With r²SCAN, we obtain for Hf2Ti2AlN3 in P63/mmc (-2% biaxial strain in the (0001) plane) (remark: doubtful) an elastic strain energy of 13.64 meV/atom.
Calculations on rock-salt lutetium monosulfide in Fm-3m with r²SCAN yield a D(E) averaged from about 0.2 eV below to about 0.2 eV above E_F of 0.401 states/eV per atom, a mean carrier speed at the Fermi energy of 9.716 10⁵ m/s, a shear modulus (VRH average) of 51.83 GPa, a VRH-averaged elastic modulus E of 134.8 GPa, a single-crystal elastic constant C11 of 280.7 GPa and a single-crystal elastic constant C12 of 28.67 GPa.
Calculations on trigonal GaBNP in P3m1 with PBE yield an average volume per atom of 12.0 Å^3/atom.
Calculations on tetragonal Rb2PbCdCl6 in P4/mmm (at p = 1.5 GPa) with PET-MAD-S 1.6 (machine-learned potential) yield an average volume per atom of 30.8 Å^3/atom.
Calculations on SnSiO4 in Cmmm with PW91 yield an average volume per atom of 10.2 Å^3/atom.
Calculations on GaAlN2 in R3m with PBEsol yield a formation energy from the elements of -0.30 eV atom⁻¹.
Calculations on cubic Au3Ge in Fm-3m (at p = 15 GPa) with WC yield a D(E) averaged from about 0.2 eV below to about 0.2 eV above E_F of 0.163 states/eV per atom and a mean carrier speed at the Fermi energy of 12.88 10⁵ m/s.
With PBEsol, we obtain for monoclinic ordered Mg0.5Zn0.5O in Cm (at p = 12 GPa) (remark: without LO-TO splitting) a top zone-centre optical mode of 628 cm-1.
With PBE, we obtain for monoclinic GaTaCl8 in P2 (remark: doubtful: it includes the strain energy of another functional's geometry) a formation energy from the elements of -1.27 eV atom⁻¹.
With GW (G0W0@PBE), we obtain for cubic perovskite strontium zirconium oxide a computed lowest direct band-gap energy E_dir of 5.185 eV.
Calculations on hexagonal In2NP in P-6m2 with PBE+D3(BJ) yield an average volume per atom of 24.3 Å^3/atom.
Calculations on trigonal HfSi7C8 in P3m1 with RPBE yield a computed E_g of 1.03 eV.
With revPBE, we obtain for cubic Ni3Pt in Pm-3m (constrained to the Ni3Fe lattice) a computed E_g of 0.00 eV.
Calculations on monoclinic VW3Ge2Si6 in Cm (-2% (100) biaxial strain) with PET-OMat-S (machine-learned potential) yield an elastic strain energy of 14.99 meV/atom and a half-trace of the in-plane stress tensor (compression negative) of -8.941 GPa.
With PBEsol, we obtain for triclinic cadmium selenogallate in P1 a total energy with respect to the I-4-ordered phase of 28.79 meV/atom.
With r²SCAN, we obtain for a sheet of Pb5SnO6 a hole effective mass m_h* harmonically averaged over directions of 6.552 mₑ.